DFT results

According to r²SCAN+DMFT at 600 K with a fixed double counting, paramagnetic, CoPd3Zn4 (I4/mmm) (double counting: fixed, bands: r2scan, kelvin: 600) has a paramagnet's gap by DMFT of 0.0 eV, a paramagnet's largest lasting local moment along one axis by DMFT of 0.46 μB and a largest instantaneous local moment along one axis by DMFT of 1.33 μB.
At the DFT-r2SCAN level, Nb3W3Mn7 (R3m) shows a density of 10.70 g/cm³, an energy above competing phases of 55 meV/atom, a cohesive energy of 5.04 eV/atom and a states at Fermi level of 0.78 per eV per atom.
According to DFT-r2SCAN, the (110) surface of Mn2Ir3Al2 (I4/mmm) has a work function of 4.9 eV.
At the DFT-r2SCAN level, BaCaSn2Sb4 (I4/mmm) shows a volume of 31 Å³/atom.
According to r²SCAN+U, Mo2Si2O7 (P2_1/c) has an energy of formation of -2.6 eV/atom.
According to DFT-r2SCAN, ZrAuIn (F-43m) has a shear modulus of 56 GPa and a Young's modulus of 145 GPa.
At the r²SCAN+rVV10 level, GaSi2Sb (Pmm2) shows a density of 4.29 g/cm³, an energy above competing phases of 131 meV/atom and a cohesive energy of 3.84 eV/atom.
At the DFT-r2SCAN level, K2TiAs2 (Ibam) shows a shear modulus of 10 GPa and a Young's modulus of 26 GPa.
According to r²SCAN+U, NaFeGa4O8 (Pm) has a gain of a spin spiral over the lowest collinear order of 8.2 meV per magnetic atom, a twist of the spin spiral of 402 ° per nm and a period of the spin spiral of 9 Å.
According to r²SCAN+rVV10, NiBBi (P-1) has a density of 8.85 g/cm³, an energy above competing phases of 87 meV/atom, a cohesive energy of 4.67 eV/atom and a states at Fermi level of 0.31 per eV per atom.
According to DFT-r2SCAN, Sc4SiS3 (I4/mmm) has an energy of formation of -1.8 eV/atom.
At the r²SCAN+U level, MnFeSc2O6 (P2_1/m) shows a volume of 11 Å³/atom.